Calculated properties

Q: What does DFT-r2SCAN give for a (041) slab of MnYCsSe₃ [Cmcm, No. 63]?
A: The surface energy per unit area is 0.41 J m-2.